Ga4Se4TeS [#44], 1/1 superlattice by HSE06 -> computed Eg 2.6 eV
Hf2TaNbCr8 [#115], 1/1 superlattice by HSE06 -> computed Eg 0.0 eV
CoCu3 [#139] by HISS -> computed Eg 0.0 eV
IrSn2 [Fm-3m] by HSE06 -> computed Eg 0.0 eV; vs expt.: band gap 0 eV (a metal, no gap)
ScTiGe [#129] by PBEsol+SOC -> computed Eg 0.0 eV
Ca2In2S5, freestanding sheet, bilayer, 180° twist, S on top of S by HSE12 -> computed Eg 2.1 eV
NbAg [#67] by LDA -> computed Eg 0.0 eV
SnSe2 (tin diselenide) [#122] by GW (G0W0 from HSE06) -> computed Eg 2.8 eV; vs expt.: SnSe2 (phase not stated): band gap 1.0 eV (single crystal, indirect)
Rb2Sn2AsBi [#156] by LAK -> computed Eg 0.3 eV
LiAu2 [#227] by HSE06 -> computed Eg 0.0 eV
Zr3Pt2Ni [P21/m] by r2SCAN -> computed Eg 0.0 eV
Ca6S5 [#12] by r2SCAN -> computed Eg 0.5 eV
Hg3ZnS2Te2 [#156] by r2SCANh -> computed Eg 0.3 eV
Sc3Ru2Fe [#123] by HSE06 -> computed Eg 0.0 eV